r2SCAN+rVV10 gives the reaction O-H* + Ti(OiPr)4 → O-Ti(OiPr)3* + iPrOH (first ligand exchange) on m-ZrO2(001) surface hydroxylated with 7.5 bridge-bonded OH per nm² (1.07 nm² cell) a Ti-O internuclear distance across the new bond in the optimized product structure of 2.11 angstrom.